Calculated properties

formula	space group	case	functional	remark	threshold defect concentration (lowering the lattice thermal conductivity at 300 K by 10%) [cm⁻³]	threshold defect concentration (lowering the lattice thermal conductivity at 300 K by 50%) [cm⁻³]
C	Fd-3m	interstitial Li, charge -1, no free-carrier scattering	HSE06 (partly with r²SCAN force constants) + T-matrix and Boltzmann transport	the same calculation in r2SCAN missed its lab check on dopants that give free carriers; from a small supercell, whose images affect the defect strongly	2.9e+18	4.4e+19